Li2 O7 P2 Pd1 (Imma, orthorhombic) / DFT (r2SCAN) / ratio of bulk to shear moduli (K/G): 1.51 / longitudinal wave speed cL: 4.33 km/s / shear-wave speed cs: 2.57 km/s / mean sound speed: 2.84 km/s / θD: 365 K / minimum lattice contribution to the thermal conductivity: 0.98 W/(m K)